Computed values

Calculations on monoclinic yttrium holmium cesium selenide Y2HoCs3Se6 in #12 with r²SCAN (remark: doubtful: it includes the strain energy of another functional's geometry) yield a mixing enthalpy with respect to R-3m HoCsSe2 and R-3m YCsSe2 of -0.604 meV atom⁻¹.